With GGA-PBEsol, we obtain for an Au-on-Ag substitution (AuAg) in AgTaS₃ (Cmcm) (1 out of 6) a density of states within about 0.4 eV of the Fermi level of 0.070 states/eV per atom.
Calculations on a Te-on-I substitution (TeI) in Rb₃OI (Pm3̄m) (1 out of 7) with GGA-PBEsol yield a net spin moment of the cell of 1 μB and a largest spin moment on one atom of 0.160 μB.